According to optB86b-vdW, parallel-stacked bilayer H-MoTe2 (AbA BcB) (at -1% biaxial strain, sites lettered from the bottom, anions in capitals) (remark: not checked against measurements) has an absolute VBM position (referenced to the vacuum above) of -4.996 eV and an E_CBM − E_vac (top side) of -4.021 eV.
According to DFT-r2SCAN, the NbOI2-type NbOBr2 monolayer (at +2% biaxial strain, relaxed from a polar start) (remark: not checked against measurements) has an absolute VBM position (referenced to the vacuum above) of -5.885 eV and an E_CBM − E_vac (top side) of -4.660 eV.
According to rev-vdW-DF2, an R-type MoS2 homobilayer with AbA BcB stacking (under a vertical pressure of 4 GPa, sites lettered from the bottom, anions in capitals) (remark: not checked against measurements) has an absolute VBM position (referenced to the vacuum above) of -5.475 eV and an E_CBM − E_vac (top side) of -4.560 eV.
At the rev-vdW-DF2 with spin-orbit coupling level, the H-MoSTe/WSe2 van der Waals bilayer with AbA CbC stacking (Janus monolayer on top, ordered Te-Mo-S upward) (sites lettered from the bottom, anions in capitals, strained to a common lattice) (remark: not checked against measurements) shows a valence band edge vs. the vacuum level above the top surface (at 0.06 of the way along Γ→K) of -6.153 eV, a wavefunction weight on layer 1 from the bottom at the valence band edge E_v of 2 %, a wavefunction weight on layer 2 from the bottom at the valence band edge E_v of 98 %, an energy of the conduction band bottom at 0.56 of the Γ-to-K line with the top-side vacuum level set to zero of -5.237 eV, a contribution of layer 1 from the bottom to the conduction band minimum of 64 % and a contribution of layer 2 from the bottom to the conduction band minimum of 36 %.
At the r2SCAN+rVV10 level, an antiparallel bilayer of HfS2 on GaS in AbbA BaC stacking (sites lettered from the bottom, anions in capitals, strained to a common lattice) (remark: not checked against measurements) shows a valence band edge vs. the vacuum level above the top surface (at 0.20 of the way along Γ→K) of -6.360 eV, a wavefunction weight on layer 1 from the bottom at the valence band edge E_v of 89 %, a wavefunction weight on layer 2 from the bottom at the valence band edge E_v of 11 %, a CBM at M vs. vacuum (top surface) of -5.155 eV, a contribution of layer 1 from the bottom to the conduction band minimum of 1 % and a contribution of layer 2 from the bottom to the conduction band minimum of 99 %.
At the rev-vdW-DF2 with spin-orbit coupling level, Bernal-stacked bilayer BN in the parallel Ab Bc configuration (at +1% biaxial strain, sites lettered from the bottom, anions in capitals) (remark: not checked against measurements) shows a vacuum-aligned VBM at K (upper-side vacuum) of -5.934 eV, a wavefunction weight on layer 1 from the bottom at the valence band edge E_v of 100 %, a wavefunction weight on layer 2 from the bottom at the valence band edge E_v of 0.00 %, a CBM at M vs. vacuum (top surface) of -1.541 eV, a contribution of layer 1 from the bottom to the conduction band minimum of 36 % and a contribution of layer 2 from the bottom to the conduction band minimum of 64 %.
At the optB86b-vdW level, a stack of MoSe2, WSe2 and MoSe2 (bottom to top) in AbA BaB AbA stacking (sites lettered from the bottom, anions in capitals, strained to a common lattice) (remark: not checked against measurements) shows an absolute VBM position (referenced to the vacuum above) of -5.174 eV and an E_CBM − E_vac (top side) of -4.126 eV.
At the HSE06 on r2SCAN+rVV10 geometries level, a bilayer of MoSSe (Se-Mo-S from the bottom) on MoSSe (S-Mo-Se from the bottom) in AbA CbC stacking (sites lettered from the bottom, anions in capitals) (remark: not checked against measurements) shows a VB edge position at Γ relative to E_vac on the upper side of -6.324 eV, a wavefunction weight on layer 1 from the bottom at the valence band edge E_v of 50 %, a wavefunction weight on layer 2 from the bottom at the valence band edge E_v of 50 %, an E_C(K) − E_vac,top of -4.426 eV, a contribution of layer 1 from the bottom to the conduction band minimum of 50 % and a contribution of layer 2 from the bottom to the conduction band minimum of 50 %.